Crystal, Space group, System, Theory, "Distance from the Ti atom to its nearest neighbour, Sb (charge 0) [Å]", Displacement of the Ti atom from the lattice site (charge 0) [Å], "Distance from the Ti atom to its nearest neighbour, Sb (charge -1) [Å]", Displacement of the Ti atom from the lattice site (charge -1) [Å]
tetragonal ordered Ga₀.₅Al₀.₅Sb, P4̄m2, "Ti_Ga, ordered alloy", DD-RSH-CAM, 2.72, 0.04, 2.76, 0.01